Pca2_1 Hf0.5Zr0.5O2 (101) slab in vacuum (8 cation layers), polar axis c, Hf and Zr in alternate planes, with 1 × (O replaced by N on the positive face and H⁺ added on the negative face) per 37 Å² cell; r2SCAN+rVV10 (remark: not checked against measurements); effective coordination number in cation layer 1 (counted from the polarization's positive face): 4.5; effective coordination number in cation layer 2 (counted from the polarization's positive face): 6.0; effective coordination number in cation layer 3 (counted from the polarization's positive face): 6.8; effective coordination number in cation layer 4 (counted from the polarization's positive face): 6.7; effective coordination number in cation layer 5 (counted from the polarization's positive face): 6.8; effective coordination number in cation layer 6 (counted from the polarization's positive face): 6.8
freestanding HfO2 membrane with (011) faces and 8 cation layers, derived from the monoclinic P21/c polymorph, zero adsorbate coverage; r2SCAN+rVV10 (remark: not checked against measurements); effective coordination number in cation layer 1 (counted from the surface, mean of both faces): 5.3; effective coordination number in cation layer 2 (counted from the surface, mean of both faces): 6.4; effective coordination number in cation layer 3 (counted from the surface, mean of both faces): 6.8; effective coordination number in cation layer 4 (counted from the surface, mean of both faces): 6.8
Pca2_1 ZrO2 (011) slab in vacuum (8 cation layers), polar along c, each face carrying 2 H2O per 38 Å² surface cell; r2SCAN+rVV10 (remark: not checked against measurements; it may have no barrier to the lower form; only metastable); effective coordination number in cation layer 1 (counted from the polarization's positive face): 6.2; effective coordination number in cation layer 2 (counted from the polarization's positive face): 6.9; effective coordination number in cation layer 3 (counted from the polarization's positive face): 6.3; effective coordination number in cation layer 4 (counted from the polarization's positive face): 6.4; effective coordination number in cation layer 5 (counted from the polarization's positive face): 6.3; effective coordination number in cation layer 6 (counted from the polarization's positive face): 6.6